We ran r2SCAN meta-GGA on orthorhombic CaMg$_5$Ga$_2$ [Immm] and found that its E$_f$ is -0.2 eV/atom.